Relaxed structures from a DFT study of the reaction PH3(g) → PH2* + H* (dissociative adsorption) at the two atoms of one dimer (bare Si and bare Si) on clean Si0.75Ge0.25(001)-2×1

They can include metastable forms and reference structures, such as a clean host or a free molecule. Learned potentials proposed many of the starting structures, and made any amorphous part.

A slab (Ge27H35PSi85), relaxed in r2SCAN+rVV10 with the first 64 atoms held:
148
Lattice="15.5313 0 0 0 15.5313 0 0 0 25" pbc="T T F"
H 1.941 0.808 6.032
H 5.824 0.808 6.032
H 9.707 0.808 6.032
H 13.59 0.77 6
H 1.941 3.074 6.032
H 5.824 3.074 6.032
H 9.707 3.074 6.032
H 13.59 3.112 6
H 1.941 4.691 6.032
H 5.824 4.691 6.032
H 9.707 4.653 6
H 13.59 4.653 6
H 1.941 6.957 6.032
H 5.824 6.957 6.032
H 9.707 6.995 6
H 13.59 6.995 6
H 1.941 8.536 6
H 5.824 8.574 6.032
H 9.707 8.574 6.032
H 13.59 8.574 6.032
H 5.824 10.84 6.032
H 9.707 10.84 6.032
H 13.59 10.84 6.032
H 1.941 10.878 6
H 1.941 12.457 6.032
H 5.824 12.457 6.032
H 9.707 12.457 6.032
H 13.59 12.457 6.032
H 1.941 14.723 6.032
H 5.824 14.723 6.032
H 9.707 14.723 6.032
H 13.59 14.723 6.032
Si 1.941 1.941 7
Si 5.824 1.941 7
Si 9.707 1.941 7
Ge 13.59 1.941 7
Si 1.941 5.824 7
Si 5.824 5.824 7
Ge 9.707 5.824 7
Ge 13.59 5.824 7
Ge 1.941 9.707 7
Si 5.824 9.707 7
Si 9.707 9.707 7
Si 13.59 9.707 7
Si 1.941 13.59 7
Si 5.824 13.59 7
Si 9.707 13.59 7
Si 13.59 13.59 7
Si 0 1.941 8.373
Ge 3.883 1.941 8.373
Si 7.766 1.941 8.373
Si 11.649 1.941 8.373
Ge 0 5.824 8.373
Si 3.883 5.824 8.373
Si 7.766 5.824 8.373
Si 11.649 5.824 8.373
Si 0 9.707 8.373
Si 3.883 9.707 8.373
Si 7.766 9.707 8.373
Si 11.649 9.707 8.373
Ge 0 13.59 8.373
Ge 3.883 13.59 8.373
Si 7.766 13.59 8.373
Si 11.649 13.59 8.373
Si 7.709 0.001 9.731
Si 3.92 3.908 9.742
Si 7.728 3.886 9.712
Si 11.727 3.883 9.709
Si 15.514 3.854 9.748
Si 3.884 7.769 9.721
Si 15.507 7.793 9.734
Si 0.01 11.624 9.734
Si 3.921 11.624 9.734
Si 7.776 11.647 9.71
Si 11.694 11.648 9.711
Ge 11.669 -0.001 9.768
Si 15.482 0.025 9.753
Ge 7.696 7.763 9.761
Ge 11.648 7.767 9.753
Ge 3.895 15.526 9.818
Si 1.955 3.88 11.008
Ge 9.736 3.888 11.004
Si 1.922 7.776 11.004
Si 1.969 11.637 11.007
Si 9.74 11.648 10.985
Si 9.648 15.53 11.029
Si 9.67 7.774 11.065
Si 1.877 15.528 11.066
Si 13.6 0.011 11.222
Si 5.839 3.887 11.155
Si 13.612 3.852 11.181
Si 5.752 7.768 11.184
Ge 13.605 7.792 11.228
Ge 13.623 11.648 11.197
Ge 5.863 11.665 11.189
Si 5.841 15.506 11.224
Si 1.929 1.954 12.349
Si 1.915 5.823 12.31
Si 1.941 9.713 12.334
Si 9.727 9.73 12.34
Si 9.701 13.579 12.314
Si 9.712 1.925 12.358
Si 9.731 5.842 12.376
Si 1.953 13.566 12.351
Si 13.555 1.944 12.607
Ge 5.787 1.952 12.612
Ge 5.772 5.821 12.608
Si 5.85 13.603 12.645
Si 13.648 13.614 12.607
Ge 13.61 5.785 12.657
Ge 5.82 9.679 12.656
Si 13.608 9.726 12.673
Si 3.689 5.733 13.836
Ge 7.867 1.8 13.931
Ge 0.067 1.852 13.923
Si 3.73 2.091 13.885
Si 11.538 2.064 13.88
Si 11.536 5.708 13.922
Si 0.153 5.953 13.901
Ge 7.867 5.968 13.925
Si 0.128 9.598 13.888
Si 7.916 9.607 13.893
Si 3.72 9.786 13.864
Si 11.547 9.81 13.878
Si 3.798 13.458 13.862
Ge 11.582 13.493 13.87
Si 0.127 13.672 13.888
Si 7.904 13.668 13.872
Si 10.657 0.022 14.612
Si 1.021 3.917 14.637
Si 10.681 7.768 14.632
Si 0.998 11.634 14.616
Si 8.79 11.638 14.601
Ge 2.905 15.521 14.671
Ge 8.795 3.881 14.774
Si 2.974 7.762 14.825
Si 3.246 3.921 15.319
Si 11.009 11.625 15.347
Si 11.116 3.874 15.389
Si 0.618 7.78 15.389
Si 8.463 7.83 15.373
Ge 3.288 11.631 15.433
Si 0.612 15.485 15.372
Si 8.447 15.455 15.36
P 3.981 7.711 16.881
H 5.392 7.674 16.884
H 3.651 6.61 17.691
H 3.712 8.803 17.727
